First-principles data

According to r2SCAN, orthorhombic ScMgInGa [Pmmm] has an average volume per atom of 19.9 Å³/atom.
According to r2SCAN, orthorhombic LaYNiPt [Amm2] has an average volume per atom of 22.6 Å³/atom.
According to r2SCAN+U, triclinic NaCoHP2O7 [P1] has an average volume per atom of 10.8 Å³/atom.
According to r2SCAN, tetragonal Ti2TaZn [P4/mmm] has an average volume per atom of 16.8 Å³/atom.
At the r2SCAN level, rhombohedral Mg3Ga2S6 [R3] shows an average volume per atom of 23.1 Å³/atom.
According to r2SCAN+rVV10, monoclinic Fr2ZnBr4 [P21/m] has an average volume per atom of 38.3 Å³/atom.
According to r2SCAN, Ba7In3N2 [Cmmm] has an average volume per atom of 35.0 Å³/atom.
According to r2SCAN+U+rVV10, trigonal TlNiInCl6 [P312] has an average volume per atom of 27.5 Å³/atom.